Within r2SCAN ΔSCF on r2SCAN+rVV10 geometries, an As atom (bonded to 3 H, and to Ga of the surface) of intact adsorbed AsH3 on bare In0.5Ga0.5As(110) surface (coverage 0.69 × 10¹⁴ cm⁻²) (remark: its lab check passed, but had no case like this; the alloy is an ordered stand-in) is found to have a core-level As 3d5/2 binding-energy shift (relative to the substrate's own line) of 2.53 eV, an initial-state part of the As 3d5/2 shift (relative to the substrate's own line) of 1.27 eV and a final-state (screening) part of the As 3d5/2 shift (relative to the substrate's own line) of 1.26 eV.